formula  symmetry  system  theory  remark  result
Sr3WO6  P21/c  -  r2SCANh  -  volume 14.7 Å³ per atom
TeS  P3121  -  r2SCAN+rVV10  -  bulk modulus 20 GPa
Ti5N2(11-1) surface  C2/c  -  r²SCAN  -  surface energy 2.40 J/m²
KTh2O2  I4/mmm  -  r2SCAN+rVV10  -  shear modulus 15 GPa; Young's modulus 37 GPa
Th3UC4  P4/mmm  -  r2SCAN+rVV10  -  density 11.14 g/cm³; cohesive energy 7.35 eV/atom; states at Fermi level 0.546 per eV per atom
Sc2Hf3N6  C2/m  neutral N-site vacancy (V_N)  r²SCAN  -  change of the net moment by a vacancy 0.00 μB
Sr4W3O13  P-1  -  HSE  -  volume 15.7 Å³ per atom
La3O3(O2)2  C2/m  -  HSE  -  calculated band gap 2.10 eV
Mg3MoO6  R-3  ion: O, by: vacancy, directions: 1  r2SCAN (on a learned potential's structures, which DFT didn't relax again where its forces were small, with any size correction from that potential's own relaxations)  here with no correction for the supercell's size  migration barrier for O by vacancies along the easiest path 1.25 eV
TiTa3Si2  F222  -  r²SCAN  -  volume 15.9 Å³ per atom
NdNiSb2  P4/nmm  -  r²SCAN  4f levels left out  calculated band gap 0.00 eV
Sr7Ru2O12  Pbam  face: (2 0 3)  a learned potential, on slabs that it relaxed and DFT didn't  -  mean surface energy of the equilibrium shape, from slabs that a learned potential relaxed and DFT didn't 1.02 J/m²; share of the equilibrium shape on its main form of face, from slabs that a learned potential relaxed and DFT didn't 48 %; flatness of the equilibrium shape, from slabs that a learned potential relaxed and DFT didn't 1.11; elongation of the equilibrium shape, from slabs that a learned potential relaxed and DFT didn't 1.12; sphericity of the equilibrium shape, from slabs that a learned potential relaxed and DFT didn't 0.90; share of the equilibrium shape on {203}, from slabs that a learned potential relaxed and DFT didn't 48 %